Formula	Symmetry	System	Functional	Remark	Result	measured
TiGeSi2O8	Immm	-	DFT-LDA	-	calculated minimum vertical band gap 1.509 eV	-
TiRu2Ge	P4/mmm	-	DFT (PBEsol)	-	Hill-averaged shear modulus GH 116.0 GPa; aggregate Young's modulus Y (VRH) 301.0 GPa; elastic modulus C11 377.1 GPa; elastic modulus C12 197.3 GPa; elastic modulus C13 168.8 GPa; elastic modulus C33 401.5 GPa	-
CuPN2	I-42d	+0.8% uniaxial strain along [001]	DFT (r2SCAN)	-	lowest zone-centre optic mode frequency (negative when imaginary) 120.6 cm-1; κl,avg (300 K) 16.38 W/m-K; κL perpendicular to c at room temperature 15.31 W/m-K; lattice thermal conductivity parallel to c (300 K) 18.54 W/m-K; directionally averaged lattice thermal conductivity at room temperature without isotope scattering 16.45 W/m-K	-
Ta5Ni2	I4/mmm	-	SevenNet-0 (machine-learned potential)	-	bulk modulus B 220 GPa	-
MnGa2O4	P-3m1	-	rVV10	not the ground state	volume 12.0 A^3/atom	-
MgCd2S2Se	Imm2	at 3 GPa	r²SCAN-L	-	calculated minimum vertical band gap 1.830 eV	-
NbMo7	Cmmm	-	DFT (PBEsol)	-	mean density of states in a window of roughly ±0.2 eV centred on EF 0.578 states/eV per atom	-
In2Ga4As3NSb2	P1	-	optB86b-vdW	doubtful: it includes the strain energy of another functional's geometry	InGa2As2Sb–InGa2N2Sb mixing energy (Cm endmembers as reference) 12.16 meV/atom	-
Cd2Mn2SeTe3	P3m1	-	DFT (r2SCAN)	not the ground state	harmonic mean of the directional hole effective masses 0.291 m₀; largest single-site spin moment (m_max) 4.586 Bohr magnetons	-
AlB2-type ZrB2	P6/mmm	-	hybrid DFT (HSE06)	-	formation energy per atom -1.11 eV atom⁻¹	formation enthalpy = -324 kJ/mol (298 K)
rock salt LaO	-	-1.5% biaxial strain in the (001) plane	DFT (r2SCAN)	-	volume 16.7 A^3/atom	-
RuCo2Ga	Fm-3m	-	DFT (PBEsol)	-	formation energy per atom 0.01 eV atom⁻¹	-